Calculated properties

EuPt2InSi (space group P4/nmm), Mössbauer hyperfine parameters of 151Eu by r2SCAN => Eu isomer shift relative to EuF3 -8.3 mm/s, e²qQ for Eu 9.75 mm/s, electric field gradient V_zz at Eu 7.76 ×10²¹ V/m², η_Q(Eu) 0.01
EuIr2 (space group Fd-3m), Mössbauer hyperfine parameters of 151Eu by r2SCAN => Eu isomer shift relative to EuF3 -3.7 mm/s, e²qQ for Eu 0.00 mm/s
Fr2LiEuBr6 (space group Fm-3m), Mössbauer hyperfine parameters of 151Eu by r2SCAN+rVV10 => Eu isomer shift relative to EuF3 -1.3 mm/s
EuPdH3 (space group Pm-3m), Mössbauer hyperfine parameters of 151Eu by r2SCAN => Eu isomer shift relative to EuF3 -11.4 mm/s, e²qQ for Eu 0.00 mm/s
CaEuFeNbO6 (space group F-43m), Mössbauer hyperfine parameters of 151Eu by r2SCAN => Eu isomer shift relative to EuF3 -11.5 mm/s, e²qQ for Eu 0.00 mm/s
EuSbO2I (space group Cmcm), 151Eu Mössbauer spectrum by r2SCAN => Eu isomer shift relative to EuF3 -13.1 mm/s, e²qQ for Eu 7.47 mm/s, electric field gradient V_zz at Eu 5.95 ×10²¹ V/m², η_Q(Eu) 0.45
Eu2AmMoO6 (space group P-1), Mössbauer hyperfine parameters of 151Eu by r2SCAN => Eu isomer shift relative to EuF3 -8.4 mm/s
Cs2NaEuF6 (space group Fm-3m), Mössbauer hyperfine parameters of 151Eu by r2SCAN => Eu isomer shift relative to EuF3 2.5 mm/s
C22H24Eu2O16 (space group P-1), Mössbauer hyperfine parameters of 151Eu by r2SCAN+rVV10 => Eu isomer shift relative to EuF3 1.1 mm/s
EuCO2Cl (space group C2/m), Mössbauer hyperfine parameters of 151Eu by r2SCAN => Eu isomer shift relative to EuF3 -12.2 mm/s, e²qQ for Eu -6.00 mm/s, electric field gradient V_zz at Eu -4.78 ×10²¹ V/m², η_Q(Eu) 0.48
Eu2Ti2O7 (space group Fd-3m), 151Eu Mössbauer spectrum by r2SCAN => Eu isomer shift relative to EuF3 0.7 mm/s
LaEu2SnN (space group P4/mmm), 151Eu Mössbauer spectrum by r2SCAN+rVV10 => Eu isomer shift relative to EuF3 -7.1 mm/s, e²qQ for Eu -42.78 mm/s, electric field gradient V_zz at Eu -34.0 ×10²¹ V/m², η_Q(Eu) 0.07
Eu3TaO6 (space group R-3), Mössbauer hyperfine parameters of 151Eu by r2SCAN => Eu isomer shift relative to EuF3 -7.4 mm/s
RbEuPSe4 (space group P21/m), 151Eu Mössbauer spectrum by r2SCAN+rVV10 => Eu isomer shift relative to EuF3 -12.2 mm/s, e²qQ for Eu -9.22 mm/s, electric field gradient V_zz at Eu -7.33 ×10²¹ V/m², η_Q(Eu) 0.58
EuYRh2B2N2 (space group P4mm), Mössbauer hyperfine parameters of 151Eu by r2SCAN => Eu isomer shift relative to EuF3 -5.8 mm/s
Ba2Eu2BiSbO (space group I4mm), Mössbauer hyperfine parameters of 151Eu by r2SCAN+rVV10 => Eu isomer shift relative to EuF3 -9.3 mm/s, e²qQ for Eu -24.21 mm/s, electric field gradient V_zz at Eu -19.3 ×10²¹ V/m², η_Q(Eu) 0.07